PBEsol on rescaled r²SCAN geometries predicts that an additional Cl atom in a-Ru50Ta50 (averaged over structural models, ZPE neglected) (remark: not checked against measurements; an unconverged hop may be higher; for H in metallic glasses such barriers are mostly above the measured ones; a learned potential made the glass) has an activation energy of permeation (per atom, from Cl2 gas) of 2.67 eV.